Simulation summary

formula  system  functional  remark  spin-up specific resistance [fΩ m²]  spin-down specific resistance [fΩ m²]
Co in fcc Cu (at the Σ3 (112)[11̄0] STGB)  solute in place of Cu, solute density per area 6.39 nm⁻²  r2SCAN + Landauer transport  this method missed its lab check on pure metals' clean boundaries; the solute hardly binds there; the solute's site lies off the boundary plane; the functionals differ widely on the added resistance; what a magnetic solute adds depends strongly on the functional; may not be converged  0.227  0.720
Ni in fcc Rh (at the Σ3 (112)[11̄0] STGB)  solute in place of Rh, solute density per area 1.41 nm⁻²  r2SCAN + Landauer transport  this method missed its lab check on pure metals' clean boundaries; what a magnetic solute adds depends strongly on the functional; the functionals differ on the solute's moment; may not be converged  0.766  0.780